Simulation summary

crystal & space group & case & method & remark & result \\
\hline
CsHBr$_{2}$ & I4/mcm & - & SG4 & - & lowest ω$_{opt}$(Γ) (< 0 if imaginary) 26.00 1/cm; mean high-frequency relative permittivity 2.764; directionally averaged long-wavelength refractive index 1.663; Δn (n$_{e}$ − n$_{o}$) -0.147 \\
CsHgNO3Cl2 & P63/mmc & - & SG4 & doubtful: it relaxed to a cell whose proportions differ from the given one's by over 8% & electron effective mass 1.02 mₑ \\
magnesium cyanamide (MgCN$_{2}$) & R$\bar{3}$m & uniaxial ε_[0001] = -3%, ε$_{⊥}$ = 0 & B3LYP & - & computed minimum direct band gap 6.239 eV \\
ScTaC$_{2}$ & Pmmn & uniaxial strain ∥ [100]: -3% & SevenNet-0 (machine-learned potential) & - & strain energy per atom 10.05 meV per atom; axial stress under uniaxial loading (tensile positive) -8.647 GPa \\